First-principles data

compound	case	theory	remark	core-level Ru 3d5/2 binding energy (from the Fermi level, calibrated to one measured line) [eV]	core-level Ru 3d5/2 binding-energy shift (relative to the substrate's own line) [eV]
Ru(0001)-p(2×2)-O (θ = 1/4, hcp sites)	surface Ru atom (bonded to H and 9 Ru; 1.2 Å below the adsorbate-free surface's top heavy atom) beside intact adsorbed SiMe4, at a coverage of 0.99/nm²	PBEsol ΔSCF on r2SCAN+rVV10 geometries	its lab check passed, but had no case like this	279.64	-0.35